Computed values

Within PBE+D3(BJ), PbMg2I6 in R3m, #160 (-2.4% uniaxial strain along [0001]) is found to have a directionally averaged hole effective mass (harmonic mean) of 1.082 mₑ, a strain-induced change in total energy of 1.397 meV atom⁻¹ and a longitudinal stress in uniaxial tension (+) or compression (−) of -0.530 GPa.
Within GGA-PBEsol, ordered K0.5Li0.5TaO3 in R3, #146 (remark: doubtful) is found to have a directionally averaged hole effective mass (harmonic mean) of 1.941 mₑ.
CSiO4 in P321, #150 was studied in GGA-PBEsol, where its directionally averaged hole effective mass (harmonic mean) equals 1.635 mₑ.
MgTaNbO6 in P-42_1m, #113 was studied in r²SCAN, where its directionally averaged hole effective mass (harmonic mean) equals 1.962 mₑ.
GeC in P3m1, #156 (-1.5% biaxial strain in the (0001) plane) was studied in PBEsol+D3(BJ), where its directionally averaged hole effective mass (harmonic mean) equals 0.458 mₑ, its strain-induced change in total energy equals 8.768 meV atom⁻¹ and its direction-averaged in-plane stress σip (positive for tension) equals -8.027 GPa.
RbLaF4 in R-3m (-0.8% biaxial strain in the (0001) plane) was studied in optB88-vdW (remark: doubtful), where its directionally averaged hole effective mass (harmonic mean) equals 4.342 mₑ.
Within GGA-PBE, LiAgCl2 in R-3m, #166 (-3% uniaxial strain along [0001]) is found to have a directionally averaged hole effective mass (harmonic mean) of 1.089 mₑ, a strain-induced change in total energy of 2.066 meV atom⁻¹ and a longitudinal stress in uniaxial tension (+) or compression (−) of -0.986 GPa.
MgCdZnTe3 in P3m1 was studied in PBE+D3(BJ), where its directionally averaged hole effective mass (harmonic mean) equals 0.229 mₑ.
Ca3SSe2 in P3m1, #156 was studied in GLLB-SC, where its directionally averaged hole effective mass (harmonic mean) equals 0.781 mₑ.
YSc2InN4 in P2/m, #10 was studied in LAK, where its directionally averaged hole effective mass (harmonic mean) equals 0.478 mₑ.
BaSrZr2O6 in Amm2 (+0.75% uniaxial strain along [010]) was studied in LDA, where its directionally averaged hole effective mass (harmonic mean) equals 1.244 mₑ.
Within GGA-PBEsol, YScAlN3 in Imm2 is found to have a directionally averaged hole effective mass (harmonic mean) of 0.392 mₑ.
Within r²SCAN, ordered Hg0.5Zn0.5S in P3m1, #156 is found to have a directionally averaged hole effective mass (harmonic mean) of 0.304 mₑ.
Within PBEsol+D3, CdZn2Te3 in P3m1, #156 (+2% uniaxial strain along [1-100]) is found to have a directionally averaged hole effective mass (harmonic mean) of 0.151 mₑ.
Within r²SCAN, beta-quartz GeO2 (remark: doubtful) is found to have a directionally averaged hole effective mass (harmonic mean) of 3.520 mₑ.
ZrCoBi in F-43m, #216 was studied in GLLB-SC, where its directionally averaged hole effective mass (harmonic mean) equals 0.415 mₑ.
Within GGA-PBEsol, InGaZnO4 in R3m, #160 (-1% uniaxial strain along [11-20]) (remark: doubtful) is found to have a directionally averaged hole effective mass (harmonic mean) of 1.009 mₑ.
Within GGA-PBEsol, Li7NbO6 in R3 (-2% biaxial strain in the (0001) plane) is found to have a directionally averaged hole effective mass (harmonic mean) of 1.210 mₑ, a strain-induced change in total energy of 4.261 meV atom⁻¹ and a direction-averaged in-plane stress σip (positive for tension) of -3.867 GPa.
LuBiAl2O6 in P4/mmm, #123 (on the lattice of LaBiAl2O6) was studied in r²SCAN (remark: doubtful), where its directionally averaged hole effective mass (harmonic mean) equals 1.125 mₑ.
Within GGA-PBE, ordered InGa0.5Al0.5S3 in R3, #146 (remark: doubtful) is found to have a directionally averaged hole effective mass (harmonic mean) of 0.674 mₑ.
LaAlLu2O6 in Amm2, #38 was studied in GGA-PBE (remark: doubtful), where its directionally averaged hole effective mass (harmonic mean) equals 2.563 mₑ.
AlB5N6 in Amm2 (at 3 GPa) was studied in GFN1-xTB (tight binding) (remark: doubtful), where its directionally averaged hole effective mass (harmonic mean) equals 1.797 mₑ.
Within GGA-PBEsol, ordered LiTa0.5Nb0.5O3 in R3, #146 (+1.5% biaxial strain in the (11-20) plane) is found to have a directionally averaged hole effective mass (harmonic mean) of 1.868 mₑ, a strain-induced change in total energy of 3.462 meV atom⁻¹ and a direction-averaged in-plane stress σip (positive for tension) of 3.816 GPa.
Within rev-vdW-DF2, Hf3ZrSe8 in P-1 is found to have a directionally averaged hole effective mass (harmonic mean) of 0.290 mₑ.
Within PBE+D3(BJ), Hf3ZrS5Se3 in Pm (+1.5% uniaxial strain along [100]) is found to have a directionally averaged hole effective mass (harmonic mean) of 0.291 mₑ, a strain-induced change in total energy of 1.911 meV atom⁻¹ and a longitudinal stress in uniaxial tension (+) or compression (−) of 1.852 GPa.
Within GGA-PBEsol, Rb4Ca3CdCl12 in Im-3m (+0.75% uniaxial strain along [001]) (remark: doubtful) is found to have a directionally averaged hole effective mass (harmonic mean) of 1.537 mₑ.
ordered Sc0.5In0.5N in C2/m, #12 (+3% biaxial strain in the (001) plane) was studied in GGA-PBEsol, where its directionally averaged hole effective mass (harmonic mean) equals 0.578 mₑ, its strain-induced change in total energy equals 20.33 meV atom⁻¹ and its direction-averaged in-plane stress σip (positive for tension) equals 8.610 GPa.
Within GGA-PBEsol, HfSiZr2O8 in I-42m, #121 is found to have a directionally averaged hole effective mass (harmonic mean) of 2.010 mₑ.
When unstrained TiO2 (anatase, I41/amd) is measured, the hole mass is 0.8 m_e. Within GFN1-xTB (tight binding), TiO2 in P3221 (+0.8% uniaxial strain along [1-100]) (remark: doubtful) is found to have a directionally averaged hole effective mass (harmonic mean) of 2.648 mₑ.
LuInGa2O6 in R3, #146 was studied in GGA-PBEsol, where its directionally averaged hole effective mass (harmonic mean) equals 1.966 mₑ.
Within GGA-PBEsol, K3TaO8 in I-42m (-1.6% biaxial strain in the (001) plane) (remark: doubtful) is found to have a directionally averaged hole effective mass (harmonic mean) of 3.498 mₑ.
InBN2 in P3m1, #156 was studied in GGA-PBEsol, where its directionally averaged hole effective mass (harmonic mean) equals 0.386 mₑ.